compound; symmetry; functional; enthalpy of formation [eV atom⁻¹]
HfCoBr₆; P3̄1c; r2SCAN+U+rVV10; -1.2
Tl2MgNpS4; P2/m; r2SCAN+rVV10; -1.3
Ag₂BaSiSe₂S₂; Fmm2; r2SCAN+rVV10; -1.0
ordered LaSn₀.₅Si₀.₅; P2₁/m; r2SCAN; -0.8
RuMnP; Pnma; r2SCAN; -0.7
ZrCu₂SeS₂; C2/m; r2SCAN; -1.0
GdBiO2Br2; P4mm; r2SCAN+rVV10; -2.3
Ti4Ni3Zn; R-3m; r2SCAN; -0.3
AgSc₃; Imma; r2SCAN; -0.1
OsMg₂EuH₈; P3̄m1; r2SCAN; -0.5
PuBa₄N₅; I4; r2SCAN; -0.8
Mo₈NbTa₂; C2/m; r2SCAN; -0.1